Computed values

monoclinic KDy2Cl7 (P21/c) by r2SCAN+rVV10 (remark: 4f levels left out) → gap slope with pressure -55.7 meV/GPa, calculated gap slope with log volume 0.91 eV, calculated least direct gap slope with log volume 0.91 eV, hydrostatic bulk modulus 16.4 GPa
tetragonal BaHfN2 (P4/nmm) by DFT (r2SCAN) → gap slope with pressure -20.8 meV/GPa, calculated gap slope with log volume 2.27 eV, calculated least direct gap slope with log volume 1.92 eV, hydrostatic bulk modulus 109 GPa